Simulation summary

Formula & Space group & Theory & Remark & Result \\
\hline
ordered Ge1.5Si1.5C & Cm, No. 8 & BLYP & - & volume 17 Å³ per atom \\
Cd6ZrO8 & Fm-3m & vdW-DF2 & without LO-TO splitting & highest zone-center phonon frequency 548 cm⁻¹ \\